Calculated properties

LDA predicts that 1T-CrS$_{2}$ has a density of states within about 0.2 eV of the Fermi level of 0.743 states/eV per atom, a mean Fermi velocity of 2.402 10⁵ m/s, a spin polarisation near the Fermi level of 86.63 % and a largest spin moment on one atom of 2.229 μB.
PBEsol gives NbW in Cmmm, No. 65 a volume of 16.4 Å³/atom.
r2SCAN gives In2Ge2O7 in Fd-3m (+1% biaxial strain in the (001) plane) an electron effective mass of 0.21 m_e.
optB88-vdW predicts that BaMn$_{2}$SbBi in P3m1, No. 156 (fixed CaMn$_{2}$SbBi cell) has a density of states within about 0.2 eV of the Fermi level of 0.462 states/eV per atom and a largest spin moment on one atom of 3.297 μB.
r2SCAN predicts that Cs$_{3}$As in P6$_{3}$/mmc, No. 194 (remark: doubtful) has a density of states within about 0.2 eV of the Fermi level of 0.165 states/eV per atom.
PBE predicts that KLaInTaO6 in P4mm (remark: doubtful) has an electron effective mass of 0.45 m_e.
PBE gives A15 Zr$_{3}$Au (ε$_{biax}$ = +1% in the (110) plane) a density of states within about 0.2 eV of the Fermi level of 1.095 states/eV per atom, an energy relative to the unstrained cell of 2.326 meV/atom and a mean in-plane stress, positive in tension of 1.785 GPa.
PBE gives W$_{2}$MoCrN$_{4}$ in Cm, No. 8 (remark: doubtful) a shortest distance from Cr to its first shell of neighbours of 2.074 Å and a longest distance from Cr to its first shell of neighbours of 2.188 Å.
PBE gives PtNi5 in Cmmm (+2% uniaxial strain along [001], other dimensions held) a mean distance to the nearest neighbour of 2.518 Å, a shortest distance from Ni to its first shell of neighbours of 2.482 Å and a longest distance from Ni to its first shell of neighbours of 2.611 Å.
PET-OMat-S (machine-learned potential) predicts that Ga3NSb2 in I-4m2 has a volume of 22.7 Å³/atom.
MACE-MPA-0 (machine-learned potential) predicts that GeZnO2 in R-3m has a formation energy of -1.04 eV/atom.
PBEsol predicts that LiNiAl$_{2}$ in Fm$\bar{3}$m, No. 225 (fixed LiIrAl$_{2}$ cell) has a density of states within about 0.2 eV of the Fermi level of 0.262 states/eV per atom, a mean Fermi velocity of 9.149 10⁵ m/s and a largest spin moment on one atom of 0.000 μB.
PBEsol predicts that Sr$_{2}$TiSnO$_{6}$ in P4/mmm, No. 123 (under 2.5 GPa pressure) (remark: doubtful) has a hole mass (harmonic mean over directions) of 1.070 m_e.
CHGNet 0.3.0+D3(BJ) (machine-learned potential) gives Ba$_{2}$CaWS$_{6}$ in I4/m, No. 87 a volume of 24.3 Å³/atom.
r2SCAN gives BiSeI in Pnma (remark: doubtful) a hole mass (harmonic mean over directions) of 0.589 m_e.
PET-OMat-S (machine-learned potential) gives Ti$_{3}$C$_{2}$ in R3m, No. 160 a volume of 12.2 Å³/atom.
PBE predicts that GaAlSb2 in P-4m2 (-2% biaxial strain in the (001) plane) has an energy relative to the unstrained cell of 6.342 meV/atom and a mean in-plane stress, positive in tension of -1.690 GPa.
MACE-MPA-0 (machine-learned potential) gives RuCoPt2Si8 in P4mm a shear modulus (Hill average) of 15.28 GPa, a Young's modulus (Hill average) of 44.32 GPa, an elastic constant C11 of 178.2 GPa, an elastic constant C12 of 111.8 GPa, an elastic constant C13 of 149.3 GPa and an elastic constant C33 of 184.4 GPa.
PBEsol gives TaW2MoS8 in Pmm2 (remark: doubtful: it includes the strain energy of another functional's geometry) a formation energy of -0.98 eV/atom.
SevenNet-0+D3(BJ) (machine-learned potential) predicts that KLiTaNbS$_{6}$ in R3, No. 146 has a formation energy of -1.04 eV/atom.
MEAM (force field) predicts that rock-salt TiN in Fm$\bar{3}$m, No. 225 (-2% [001] uniaxial strain) (remark: without LO-TO splitting) has a highest zone-center phonon of 544 cm-1.
GLLB-SC gives SnZnSSe in R3m, No. 160 a hole mass (harmonic mean over directions) of 0.582 m_e.
PBE predicts that Al$_{2}$AsSb in P$\bar{4}$m2, No. 115 (remark: doubtful) has a volume of 26.8 Å³/atom.
PBE gives MgTaOs$_{2}$C$_{4}$ in P4mm, No. 99 a density of 10.94 g/cm³, a mean distance to the nearest neighbour of 1.765 Å, a lattice constant a of 3.619 Å, a lattice constant c of 7.344 Å and a mean distance from the Ta site to its first shell of neighbours of 1.910 Å.